We ran r2SCAN+rVV10 on Sr3Ir2O9 in C2 and found that its theoretical smallest direct gap is 0.71 eV.
When orthorhombic Ni₃Ta₂S₈ in Fmmm, No. 69 is calculated with GGA-PBE, the theoretical electronic band gap is 0.37 eV.
We ran r2SCAN+rVV10 on monoclinic BrF in Cc, No. 9 and found that its volumetric mass density is 3.75 g/cc and its cohesive energy of the solid is 1.66 eV/atom.
We ran r²SCAN on tetragonal TlCu₄Se₃ in P4/mmm, No. 123 and found that its modulus of rigidity is 17 GPa and its E-modulus is 47 GPa.
We ran GGA-PBE on orthorhombic SrZrSe₃ in Pnma, No. 62 and found that its net magnetization is 0.00 Bohr magnetons per atom.
We ran r²SCAN on Hg3Te2Br2 in I213 and found that its E_f is -0.43 eV/atom.
We ran r2SCAN+rVV10 on monoclinic Sr(SeCN)₂ in C2/c, No. 15 and found that its E_f is -0.43 eV/atom.
We ran HSE on hexagonal Hg₃BeTe₂Cl₄ in P6₃mc, No. 186 and found that its theoretical smallest direct gap is 4.19 eV.
When BeCN2 in I-4m2 is calculated with HSE06+D3, the theoretical electronic band gap is 5.01 eV.
We ran G0W0 from r2SCAN, before the exciton on monoclinic KBe₂AlF₈ in C2/m, No. 12 and found that its theoretical fundamental gap from G0W0 without electron–hole interaction is 12.73 eV.
When monoclinic BaAgS₂ in C2/m, No. 12 is calculated with HSE, the cell volume per atom is 26.0 Å³/atom.
We ran r²SCAN on rhombohedral Sm₂O₃ in R3̄c, No. 167 and found that its E_f is -3.68 eV/atom. Experimentally, Sm2O3 (phase not stated) has a formation enthalpy of -433.9 kcal/mol (298 K, combustion calorimetry).